Formula & System & Theory & Remark & Result \\
\hline
originally bare (0001) face of alpha-Al$_{2}$O$_{3}$ after uptake of 5.1 HF molecules per square nanometer & lateral cell area of 1.37 nm² & r2SCAN+rVV10 & a rebuilt layer, which a real surface needn't reach & Q$_{Bader}$ (mean) of added F bound to 1 Al -0.88 e; average F-Al distance for added F with 1 bonded Al neighbors 1.658 Å \\
gaseous GeCl(NEt2) & name: chloro(diethylamido)germanium & ωB97M-V//ωB97X-D3(BJ) & not checked against measurements & adiabatic IP 8.11 eV \\